First-principles data

a-InGaZnO4 (low density, 5.53 g/cc), O atom (bonded to 1 Ga and 2 Zn; 2.83 Å from the defect) at an O vacancy holding one H (charge +1; as H on metal; the missing O was bonded to 2 In and 1 Ga; nearest metals Ga at 2.0 Å, In at 2.1 Å, In at 2.7 Å, Ga at 3.0 Å and Zn at 3.3 Å) by HSE06 on r2SCAN geometries (remark: such values missed their lab check; a learned potential made the glass) -> quadrupole coupling C_Q of ¹⁷O 5.28 MHz